AlN (aluminum nitride) (P63mc), N PKA, wurtzite structure, bonded to 4 Al, 192-atom cell at 0 K, kicked along [0.45 -1 0.55 0.56], 32° from pointing at a bonded neighbour, on a line that passes 1.0 Å from the Al atom 1.6 Å ahead by r2SCAN molecular dynamics (remark: not checked against measurements) -> threshold displacement energy for any permanent damage 21.6 eV, threshold displacement energy for Frenkel pair formation (not necessarily involving the struck atom) 21.6 eV